Simulation summary

Compound & Space group & System & Theory & Remark & Result \\
\hline
oxidation of the Si-Si bond of Si(OH)-Si by H$_2$O$_2$ with HCl in water, at a corner of a ten-atom silicon cage capped with H as on a (111) face (cluster model) & - & 3 extra waters included explicitly, relative to the preassociated etchant at 1 M, multistep oxidation path & ωB97M-V/SMD//B3LYP-D4 & this method missed its lab check & electronic energy of the reactant complex relative to the isolated reactants -40.5 kJ mol⁻¹; electronic energy of the first transition state (Si–O bond formation with hydrogen transfer) with respect to the isolated reactants 43.0 kJ mol⁻¹; electronic energy of the intermediate (IM, adduct) relative to the separated-reactant asymptote 35.3 kJ mol⁻¹; TS2 electronic energy relative to the reactant asymptote, concerted Si-O formation, Si-Si and O-O cleavage with H transfer 56.3 kJ mol⁻¹; ΔE$_{elec}$ of the product complex vs. separated reactants -551.6 kJ mol⁻¹ \\
Zn-Sn co-doped h-BN-like GaN (8.33% Zn, 8.33% Sn of cation sites), constrained to be planar & - & cell and ions relaxed to zero stress, single Ga$_{40}$Zn$_4$Sn$_4$N$_{48}$ SQS cell & r2SCAN+rVV10 & not checked against measurements & a 3.334 Å; c lattice parameter 4.752 Å \\
amorphous InGaO_x (In/Ga = 1/2) & - & H atom (neighbours Ga at 1.55 Å (which has 4 O); nearest O at 2.74 and 2.83 Å) at an O vacancy holding one H (charge +1; as H on metal; the missing O was bonded to 2 In and 1 Ga; nearest metals Ga at 1.9 Å, In at 2.7 Å, Ga at 3.0 Å, Ga at 3.2 Å and In at 3.2 Å) & DFT (r2SCAN) & such values missed their lab check, which had only other elements; a learned potential made the glass & C_Q (e²qQ/h) of ²H 0.077 MHz; electric-field-gradient (EFG) asymmetry η 0.02 \\
orthorhombic HfO$_2$ (hafnium oxide) & Pca2$_1$ & O self-interstitial adjacent to an O self-interstitial, charge +1, spin 1/2, about C1 symmetry, nucleus: Hf with 8 O at 1.99 to 2.28 Å, 2.97 Å from the atom with the most spin & DD-PBE0 on HSE06 geometries & this charge is never the stable one; the electron may be partly the host's own & site spin magnetisation (Voronoi-cell integration) 0.001 electrons \\